Computed values

At the PBEsol level, a neutral selenium vacancy (site 3 of 4) in a sheet of Nb3 Re1 Se8 (36-site supercell) (remark: doubtful: the result may have an error that comes from the set-up or the analysis) shows a WF of 5.12 eV. At the rVV10 level, magnesium on a lattice site in Al (space group I4/mmm) (sublattice concentration 1/36) (remark: doubtful: it includes the strain energy of another functional's geometry) shows a substitutional energy of 0.11 eV. At the DD-r2SCANH level, a neutral sulfur vacancy in In2 S1 Te2 (space group Cm) (35-site supercell) shows a calculated widest DOS gap near the Fermi level EF of 2.292 eV and a calculated occupied-unoccupied gap of 2.292 eV. At the HSE12 level, the (010) surface of In2AlP3 (space group Cm) (12.2 Å film) shows a calculated direct band gap of 2.495 eV.